DFT results

With r2SCAN with spin-orbit coupling, we obtain for PdICl (Pc) a valence-band-edge valley splitting calculated with r²SCAN of 0.000 meV.